Task: estimate the rev-vdW-DF2 result for adsorbed OH on Mo(110) with preadsorbed C6H6 at 1.7 per nm² (surface cell area 1.75 nm²) (remark: this method missed its lab check on clean surfaces).
Answer: formation energy relative to H2O(g) and H2(g) -1.29 eV

Q: What does B3LYP-D4/C-PCM with 12 explicit outer waters give for Pd(SO4)2(H2O)2²⁻ (aq) (square planar, singlet, ligand bound by 2 sulfuryl O; ligand, in any protonation state: sulfate)?
A: The mean Pd–O(sulfuryl) bond length is 2.026 angstrom, the average palladium–water bond length is 2.052 angstrom, the hydrogen-bond number NHB (donor: solute, acceptor: outer waters) is 2 and the hydrogen-bond number NHB (donor: outer waters, acceptor: solute) is 9.